Calculated properties

TaCl₅ on the bare InP(110) surface, molecular adsorption, coverage 0.68 nm⁻² by r2SCAN+rVV10 -> minimum Cl-In distance between adsorbate Cl and surface In 2.82 Å, minimum Ta-P distance between adsorbate Ta and surface P 2.66 Å, largest adsorption-induced change in Ta-Cl bond length 0.149 Å